First-principles data

compound & space group & system & theory & remark & computed bandgap energy [eV] & expt. \\
\hline
Ca2Cu3PdGe2P2 & C2 & +1.6% biaxial strain in the (001) plane & DFT-PBEsol & - & 0.00 & - \\
Cu4Pt3 & R3m & ε_biax = +1% in the (0001) plane & hybrid DFT (HSE06) & - & 0.00 & - \\
C8H6N2O2Te4 & P-1 & +3% biaxial strain in the (010) plane & HSE06+D3(BJ) & - & 0.27 & - \\
MoAl6O12 & R-3 & - & MS1 & - & 2.68 & - \\
BeZn3Te4 & I-42m & - & r2SCAN0 & - & 3.61 & - \\
VK2Cl5Br & I4mm & - & DFT (r2SCAN) & - & 0.00 & - \\
CrCoPt2 & P4/mmm & +4.5% biaxial strain in the (001) plane & hybrid DFT (HSE06) & - & 0.00 & - \\
Fe4CaSb12 & Im-3 & spin-polarized, FM & WC & - & 0.00 & Fe4CaSb12 (filled skutterudite, Im-3): band gap = 0 eV (a metal, no gap) \\
SnHfTe4 & C2/m & - & HSE06+D3(BJ) & - & 0.00 & - \\
Sn3Pb4S6Se & Cm & +2% uniaxial strain parallel to [010] & hybrid DFT (HSE06) & - & 0.47 & - \\
Al2RhNi & Imm2 & constrained to the NiAgAl2 lattice & DFT (r2SCAN) & - & 0.00 & - \\
TlFeSe2 & C2/m & -2% uniaxial strain along [010] & hybrid DFT (HSE06) & not the ground state; doubtful & 0.00 & unstrained TlFeSe2 (C2/m): band gap = 0.68 eV (electrical conductivity vs temperature) \\
Sc2GeTe & P63/mmc & - & SCAN & - & 0.00 & - \\
indium gallium zinc oxide (InGaZnO4) & R3m & ε_biax = +0.5% in the (10-10) plane & hybrid DFT (HSE06) & - & 2.96 & unstrained InGaZnO4 (R-3m): band gap = 3.5 eV (single crystal) \\
TaCu3S3Te & R3m & +2% strain along [1-100], no Poisson relaxation & B3LYP & - & 2.91 & - \\
Co6Hf3B3Si2Ge & Fmm2 & ε_biax = -0.75% in the (001) plane & MVS & - & 0.00 & - \\
indium(III) nitride (InN) & R3m & - & hybrid DFT (HSE06) & - & 0.55 & InN (phase not stated): band gap = 0.7 eV (typical value) \\
Zr2V2S7Se & Cm & - & EV93 & - & 0.00 & - \\
C4H4FN3O & P21/c & external pressure of 2 GPa & rVV10 & - & 2.83 & - \\
Sc4As2Se3 & C2/m & - & MS2 & - & 0.30 & - \\
SnCdSTe & Cm & external pressure of 4.5 GPa & hybrid DFT (HSE06) & - & 0.00 & - \\
Al2CuTi & P4/mmm & constrained to the TiPtAl2 lattice & M06-SX & - & 0.00 & - \\
Cu2MoHf5 & I4/mmm & - & OFR2 & - & 0.00 & - \\
PdScAs2 & P4/nmm & - & DFT-PBEsol & - & 0.00 & - \\